crystal	space group	system	method	remark	result
amorphous In-Zn mixed oxide with a molar In-to-Zn ratio of 1:3	-	H atom (neighbours Zn at 1.61 Å (which has 3 O), Zn at 1.76 Å (4 O); nearest O at 2.67 and 2.73 Å; H at 1.84 Å) at an O vacancy holding two H (charge +1; as two H on metals; the missing O was bonded to 2 In and 2 Zn; nearest metals Zn at 1.8 Å, Zn at 2.4 Å, In at 2.5 Å, In at 2.6 Å and Zn at 2.7 Å)	LAK on r²SCAN geometries	a learned potential made the glass; the structure isn't a minimum in HSE06; this form is never the stable one in HSE06	net s spin on the atom (in its PAW sphere) 0.044 electrons
the reaction Mo(N(CH3)2)N* → MoN* + N(CH3)2* on Mo/N-terminated β-Mo2N(001)	-	-	harmonic transition-state theory on optB88-vdW//rev-vdW-DF2	the same calculation in rev-vdW-DF2 missed its lab check on barriers	log10 of the forward rate constant in s⁻¹ (200 °C) 0.6; log10 of the forward rate constant in s⁻¹ (300 °C) 2.8; log10 of the forward rate constant in s⁻¹ (400 °C) 4.3; log10 of the backward rate constant in s⁻¹ (300 °C, per site at unit coverages) 9.4
pristine (110) facet of W	-	ordered monolayer of the alkyne C20H38 (R-C≡CH → RCC* + ½ H2, R = octadecyl), 3.54 molecules per nm², 1 per cell	optB88-vdW on rev-vdW-DF2 geometries	this kind of calculation missed its lab check; such changes were mostly too negative; noisy by about 0.05 eV	change in work function on coating -1.04 eV
pristine iridium (111) substrate	-	C atom (in C9H15Pt; bonded to 3 H and Pt; C-Pt 2.05 Å) of the adsorbed product of the step Pt(MeCp)Me3 → C9H15Pt* + H* (Pt(MeCp)Me3 dissociates at a C-H bond of the ring's methyl), coverage 0.98 per nm²	RPBE ΔSCF on r²SCAN+rVV10 geometries	its lab check passed, but had no case like this; the product may have lower forms; a charge-transfer final state, so the main line may lie higher	core-level C 1s binding energy (from the Fermi level, calibrated to one measured line) 284.11 eV
alpha-titanium	P63/mmc	Au at a substitutional site	PBEsol	this method missed its lab check	lowest principal value of the elastic dipole (positive if it expands the crystal) -1.6 eV; middle principal value of the elastic dipole (positive if it expands the crystal) -1.6 eV; highest principal value of the elastic dipole (positive if it expands the crystal) 0.3 eV
hydroxylated (-111) surface of monoclinic HfO2 with 2.3 terminal and 2.3 bridging OH groups per nm²	-	C atom (in C3H7Cl2Si; bonded to 2 H, C and Si) of reacted Si(nPr)Cl3 (split into C3H7Cl2Si (on Hf and O) and Cl (on Hf)), coverage 0.76 per nm²	HSE06 ΔSCF on r²SCAN+rVV10 geometries	its lab check passed, but had no case like this; other products may be lower	core-level C 1s binding energy (from the vacuum level of the adsorbate-free surface, calibrated to one measured line) 289.34 eV
β-phase Si3N4(0001) with 6.0 nm⁻² NH2 and 6.0 nm⁻² NH, with 2.0 nm⁻² NH2 exchanged for Br	-	reaction NH2(surface) + 1/2 Br2(g) → Br(surface) + 1/2 N2(g) + H2(g), 1.50 nm² cell	RPBE//r²SCAN+rVV10	not checked against measurements	mean reaction energy (from zero up to this coverage) -0.09 eV
bare (100) face of TiN	-	MoF6 adsorbed on a full inhibitor layer of ethanol (bound by EtOH → C2H5O* + ½ H2; 6.7 per nm²), 1.78 nm² cell, gas at 10 Pa	transition-state theory on r²SCAN+rVV10	not checked against measurements; each molecule is taken to wait as the bound ion; it binds more strongly between the inhibitors; its electronic state is in doubt; the adsorbed precursor is ionized, so this holds only at about one per cell; with estimated vibrations	log10 of the equilibrium fractional coverage by the intact molecule, ignoring reactions (400 °C) -0.6
atomic Cl adsorbed on bare NiSi(010), in the setting Pnma, whose b is the shortest axis	-	coverage 0.89 per nm²	r²SCAN+rVV10	not checked against measurements; the thin slab distorts; the surface is metastable, as it has a lower form	adsorption energy (negative if bound) -3.91 eV; adsorption energy (against half a free Cl2 molecule) -2.60 eV
H at the [1-210](20-21) STGB in hcp Ru (tilt axis [1-210], boundary plane (20-21))	-	one solute atom per 0.72 nm²	RPBE	the same calculation in r2SCAN missed its lab check	segregation energy from an interstitial site in bulk Ru (negative if bound) (most stable site) -0.23 eV
methylated amorphous SiO2 (a model of SiOCH), with 2.8 Si-CH3 and 1.4 OH per nm²	-	reaction Ru(tmm)(CO)3 → Ru(tmm)(CO)2* + CO (Ru(tmm)(CO)3 = tricarbonyl(trimethylenemethane)ruthenium), 1.45 nm² cell	optB88-vdW//r²SCAN+rVV10	r2SCAN+rVV10 missed its lab check on barriers; one patch of a glass that a learned potential made; the slab may have a lower form	activation barrier (from the adsorbed state) 1.73 eV; transition-state energy (relative to the separated reactants) 0.95 eV
six-coordinated surface site of ScF3(100)	-	reaction Sc* + 3 F* + 2 Sn(acac)2(g) → Sc vacancy + ScF(acac)2(g) + 2 SnF(acac)(g) at a top Sc atom (originally bonded to 6 F), 1.62 nm² cell	RPBE//r²SCAN+rVV10	r2SCAN+rVV10 missed its lab check on which materials etch; includes a rearrangement of the surface; the vacancy's form may be peculiar to r2SCAN+rVV10	overall reaction energy per atom removed 2.40 eV
gaseous BH2(NHtBu)	-	name: (tert-butylamino)borane	binary-encounter-Bethe (BEB) theory on Hartree-Fock orbitals with an ωB97M-V threshold	not checked against measurements	peak total electron-impact ionization cross section 15.0 Å²; electron energy at the peak of the ionization cross section 76 eV
the gas-phase dissociation SiH2(NH2)⁻ → SiH(NH2) + H⁻	-	-	ωB97M-V//ωB97X-D3(BJ)	not checked against measurements	dissociation energy at 0 K 2.32 eV
B on Si's site with added H near the interface of amorphous SiO2 on amorphous InGaZnO4 (model 2)	-	3.0 Å into the amorphous SiO2 from interface 1	HSE06	one site in one model; this method missed its lab check	isotropic O-17 hyperfine coupling of the atom with the most spin (charge state +1) -41.4 MHz
8-formula-unit anatase TiO2 supercell with 1 Hf substituted for Ti	-	(101) film at +2% biaxial strain, space group P1, the ideal anatase cell's axes, single domain at 0 K and fixed strain	LDA	the same calculation in r2SCAN+rVV10 missed its lab check; the cell is polar, so this may be a frozen ferroelectric's response; r2SCAN+rVV10 missed a lab check of how strain shifts anatase's soft mode	polarization induced by 1 MV/cm (normal to the film, in the softer sense) 3.93 μC/cm²; energy density stored at 1 MV/cm (normal to the film, in the softer sense) 1.96 J/cm³